First-principles data

Within MACE-MPA-0 (machine-learned potential), a substitutional zirconium dopant (site 2 of 2) in Np (space group P4/nmm) (1 out of 32) is found to have an energy of substitution of 1.1 eV.